When N_i–O_i in 4H-carborundum (space group P63mc) (4H polytype, charge +2, spin 1/2, about Cs symmetry, nucleus: C with 4 Si at 1.77 to 1.91 Å, 2.78 Å from the atom with the most spin, mean of 2 alike) is calculated with HSE06 hybrid DFT, the isotropic ¹³C hyperfine coupling a is 16.8 MHz, the axial ¹³C hyperfine coupling b (A∥ = a + 2b) is 2.94 MHz, the net spin on the atom (in its Voronoi cell) is 0.026 electrons, the net s spin on the atom (in its PAW sphere) is 0.003 electrons and the net p spin on the atom (in its PAW sphere) is 0.015 electrons.
When C_Si–Sn_Si in quartz (silicon(IV) oxide) (space group P3221) (charge +1, spin 1/2, about C1 symmetry, nucleus: C with 3 O at 1.26 to 1.29 Å, part of the defect, 2.53 Å from the atom with the most spin) is calculated with r²SCAN on HSE06 geometries (remark: in a test radical the isotropic part was over 25% off the all-electron value), the isotropic ¹³C hyperfine coupling a is 0.06 MHz and the axial ¹³C hyperfine coupling b (A∥ = a + 2b) is 0.99 MHz.
When Va_C in carbon (space group Fd-3m) (charge -2, spin 1, about C3v symmetry, nucleus: C with 4 C at 1.50 to 1.56 Å, 1.5 Å from the atom with the most spin, mean of 6 alike) is calculated with DD-PBE0 on HSE06 geometries, the isotropic ¹³C hyperfine coupling a is -6.87 MHz, the axial ¹³C hyperfine coupling b (A∥ = a + 2b) is 0.98 MHz and the net spin on the atom (in its Voronoi cell) is 0.003 electrons.
We ran r²SCAN on HSE06 geometries on C on N's site next to interstitial H in wurtzite AlN (space group P63mc) (charge +1, spin 1/2, about Cs symmetry, nucleus: C with 1 H at 1.10 Å and 4 Al at 2.00 to 2.22 Å, part of the defect and with the most spin) (remark: in a test radical the isotropic part was over 25% off the all-electron value) and found that its isotropic ¹³C hyperfine coupling a is 81.1 MHz and its axial ¹³C hyperfine coupling b (A∥ = a + 2b) is 54.1 MHz.
We ran DD-PBE0 on HSE06 geometries on C_O–H_i in m-hafnium(IV) oxide (charge 0, spin 1/2, on the O site with 3 Hf at a mean 2.08 Å, about C1 symmetry, nucleus: C with 1 H at 1.10 Å and 3 Hf at 2.18 to 2.30 Å, part of the defect and with the most spin) (remark: this charge is never the stable one) and found that its isotropic ¹³C hyperfine coupling a is 48.6 MHz, its axial ¹³C hyperfine coupling b (A∥ = a + 2b) is 63.6 MHz and its net spin on the atom (in its Voronoi cell) is 0.684 electrons.